We ran r²SCAN ΔSCF on a Ga atom (neighbours O at 1.82, 1.84 and 1.89 Å; H at 1.64 Å; nearest metal In at 3.16 Å; 1.64 Å from the defect) at an O vacancy holding two H (charge 0; as two H on metals; the missing O was bonded to 2 In and 1 Ga; nearest metals Ga at 1.7 Å, In at 2.0 Å, In at 2.4 Å, Ga at 3.3 Å and Zn at 3.8 Å) in InGaZnO4 (amorphous, low density, 4.75 g/cm³) (remark: not checked against measurements; a learned potential made the glass) and found that its Ga 2p binding energy relative to the average for gallium in the defect-free film is 0.29 eV.